| compound | space group | case | theory | remark | result |
|---|---|---|---|---|---|
| NO2Ti6 | P-31m | (11-20) facet, film thickness 7.7 Å | DFT-r2SCAN | - | work function 3.51 eV |
| Nb3Ta8 | C2/m | (110) facet, film thickness 4.4 Å | PET-OMat-S (machine-learned potential) | - | surface energy 2.40 J/m2 |
| MnTe6Ti2 | - | chlorine on the tellurium site (next to 2 Mn and 1 Ti) in a sheet, 1 out of 18 | mBEEF | - | density of states within about 0.4 eV of the Fermi level 0.317 states/eV per atom; spin polarisation near the Fermi level 43.62 %; net spin moment of the cell 11.38 μB; largest spin moment on one atom 3.966 μB |
| MoPt5 | Cmmm | - | EAM (force field) | without LO-TO splitting | highest zone-center phonon 177 cm-1 |